Calculated properties

Q: What does DFT-PBE give for ordered Hf$_{0.5}$Zr$_{0.5}$O$_2$ (space group Pban)?
A: The cell parameter a is 5.108 Å, the lattice parameter b is 5.261 Å, the c lattice constant is 5.108 Å, the crystal density is 8.074 g/cm^3 and the mean distance to the closest neighbouring atom is 2.074 Å.